First-principles data

Compound, Space group, System, measured, Theory, Remark, Result
HfWN2, "P-6, hexagonal", -, -, OFR2, -, mean density of states in a window of roughly ±0.4 eV centred on EF 0.166 states/eV per atom
W5Ta2Mo2, Immm, -, -, MACE-MPA-0 (machine-learned potential), -, cell volume per atom 16.4 Å^3/atom
ordered Mg0.5Zn0.5S0.5Se0.5, "P63mc, hexagonal", "neutral missing Mg atom, supercell size: 32 atoms", -, MS1, "doubtful: the moment doesn't fit the electron count, so bands are partly filled on this k-mesh", total spin moment per cell 1.618 μB; largest atomic spin magnetic moment 0.228 μB
ScFe2Pt9, P4/mmm, "Co substituting for Pt (site 4 of 4), 11.1% Co", -, PBEsol+SOC, not the ground state, mean density of states in a window of roughly ±0.4 eV centred on EF 0.866 states/eV per atom; total spin moment per cell 10.08 μB; largest atomic spin magnetic moment 3.229 μB; maximum absolute local orbital moment 0.068 μB
Ti4MoNi, "P4/mmm, tetragonal", "(110) face, 6.6 Å thick film", -, SevenNet-0 (machine-learned potential), -, specific surface energy 2.09 J/m^2
GaAl4B3N8, Cm, "neutral N interstitial, 48-atom cell, from the pure elements", -, r2SCAN meta-GGA, -, energy of formation 2.09 eV
Sc4Sb3AsO12, "R3m, rhombohedral", -, -, MS2, -, effective mass of electrons 0.69 mₑ
Ta3NbV, C2/m, -, -, mBEEF, -, mean density of states in a window of roughly ±0.2 eV centred on EF 1.458 states/eV per atom
NiAg2Cu5, "R3m, rhombohedral", "Li dopant on a Cu site (site 2 of 5), 5% Li substitution", -, DFT (PBEsol), doubtful, total spin moment per cell 0.355 μB
Sc2Pt4AlSi3, "P-4m2, tetragonal", "neutral interstitial Sc, supercell size: 40 atoms", -, HSE06 hybrid DFT, -, mean density of states in a window of roughly ±0.4 eV centred on EF 0.388 states/eV per atom
W3Mo2Ge2Si8, C2/m, "In substituting for Ge, 1 in 6", -, HSE06 hybrid DFT, doubtful: it includes the strain energy of another functional's geometry, substitution energy E_sub 1.76 eV
SrAuAg, "P-6m2, hexagonal", "(11-20) face, 7.1 Å thick film", -, r2SCAN meta-GGA, -, mean density of states in a window of roughly ±0.2 eV centred on EF 0.321 states/eV per atom
VFeSb, "P63/mmc, hexagonal", -, -, BEEF-vdW, doubtful, magnetic moment per atom 0.27 Bohr magnetons per atom
PdFeTe2, "P-3m1, trigonal", -, -, PET-OMat-S (machine-learned potential), -, c44 26.90 GPa; isotropic Poisson ratio (VRH) 0.369; polycrystalline longitudinal elastic wave velocity vl 4.183 km s⁻¹; isotropic aggregate VS 1.904 km s⁻¹; Debye temperature ΘD from the average sound velocity 237.2 K
In7N2P3As2, "Cm, monoclinic", -, -, r2SCAN+D3(BJ)-ATM, -, heat of formation -0.19 eV/atom
TaW7, R-3m, "neutral W vacancy (site 3 of 3), 32-atom cell, W-rich", -, HSE06 hybrid DFT, doubtful: it includes the strain energy of another functional's geometry, energy of formation 4.99 eV
Cr3Mo3Ge2, "R32, rhombohedral", -, -, HSE06 hybrid DFT, -, calculated E_gap 0.00 eV
TiIr, Cmcm, -, -, r2SCAN-L, -, mean density of states in a window of roughly ±0.4 eV centred on EF 0.785 states/eV per atom
ordered Sn0.5Si0.5, "P21, monoclinic", -, -, DFT (PBEsol), -, median energy of optical excitations 1.886 eV; ΔE_mix vs. P43212 Si and P43212 Sn 113.2 meV per atom
Ca2Pd3Sb, "P63/mmc, hexagonal", "(10-10) face, 4.8 Å thick film", -, TASK, -, mean density of states in a window of roughly ±0.2 eV centred on EF 0.565 states/eV per atom
La3Cr2N6, "I4/mmm, tetragonal", -, -, HSE06 hybrid DFT, doubtful, largest atomic spin magnetic moment 1.507 μB
VSe2H, "R3m, rhombohedral", -, -, DFT-LDA, -, effective mass of electrons 0.80 mₑ
kesterite-type Cu2ZnGeTe4, -, -, -, optPBE-vdW, -, calculated maximum gap around the Fermi energy 0.544 eV; calculated energy gap between occupied and unoccupied states 0.000 eV
MgZr9In2, "P4/mmm, tetragonal", "neutral H interstitial, vs. pure elements, 24 atoms/cell", -, DFT (PBEsol), -, energy of formation -0.86 eV
V6Pd3NiAg2, C2/m, -, -, BLYP, doubtful: it includes the strain energy of another functional's geometry, heat of formation 0.09 eV/atom
DyS, -, "(110) slab, ca. 8 Å thick, outermost dysprosium exchanged for yttrium", -, DFT (PBEsol), -, magnetic moment per atom 1.04 Bohr magnetons per atom
ordered Hf0.5Ti0.5TaO4, "Cm, monoclinic", "neutral missing O atom (site 7 of 8), supercell size: 36 atoms", -, optB88-vdW, "doubtful: the average over energy may be far from the value at the Fermi level itself, and can even change the other way", mean density of states in a window of roughly ±0.4 eV centred on EF 0.289 states/eV per atom
Ca3VN3, "Cmcm, orthorhombic", "(001) face, 5.0 Å thick film", -, r2SCAN meta-GGA, -, ionization energy 2.98 eV
α-quartz SiO2, "P3221, trigonal", "Li dopant on a Si site, 16.7% Li substitution", "undoped SiO2 (quartz, P3121): band gap 9.0 eV (approximate)", HSE06 hybrid DFT, "doubtful: the cells may differ in a second way, such as a distortion that only some of them made, so their differences needn't come from the stated change", calculated maximum gap around the Fermi energy 3.729 eV; calculated energy gap between occupied and unoccupied states 0.109 eV
MnNb2S6, C2/m, "sheet, 1 layer", -, r2SCAN+rVV10, not the ground state, cleavage energy Ecl 0.35 J/m^2
Co4Pt5Ni4, I4/m, "(101) surface, 10.2 Å film", -, DFT (PBEsol), -, WF 5.00 eV
ordered Sc0.375In0.125Al0.5N, "Pm, monoclinic", "neutral missing Al atom (site 3 of 4), supercell size: 48 atoms", -, r2SCAN+rVV10, -, calculated maximum gap around the Fermi energy 1.817 eV; calculated energy gap between occupied and unoccupied states 0.310 eV